t-HfO2 (112) slab in vacuum (P42/nmc, 8 cation layers), Miller indices referred to a 3.6 × 3.6 × 5.2 Å cell, under +1.5% biaxial strain, clean surfaces; PBEsol on r2SCAN+rVV10 geometries (remark: not checked against measurements; it may have no barrier to the lower form; only metastable); surface energy γ (mean of both faces, relative to the equally strained crystal) 1.7 J m-2; energy difference ΔE relative to the undeformed monoclinic (P21/c) bulk crystal 638.2 meV per cation; magnitude of the vacuum potential step across the slab 0.75 eV
free-standing (100) slab of cubic (Fm-3m) ZrO2 with 8 cation layers, unpassivated, symmetry enforced; r2SCAN on r2SCAN+rVV10 geometries (remark: not checked against measurements; keeps its phase only while its symmetry is held); surface energy γ (mean of both faces) 2.4 J m-2; energy above the bulk monoclinic (P21/c) polymorph 654.5 meV per cation; magnitude of the vacuum potential step across the slab 0.00 eV
free-standing (001) slab of polar orthorhombic (Pca21) Hf0.5Zr0.5O2 with 6 cation layers, polar direction c, Hf/Zr/Hf/Zr plane sequence, per 26 Å² cell the positive face gains 1 Cl⁻ and the negative face an equal number of H⁺; r2SCAN+rVV10 (remark: not checked against measurements); surface energy γ (mean of both faces, relative to the crystal and free HCl at 0 K) 1.4 J m-2; formation energy relative to monoclinic P21/c bulk and gas-phase HCl at 0 K 412.6 meV per cation; bulk energy of the parent phase with respect to monoclinic P21/c bulk 39.3 meV per cation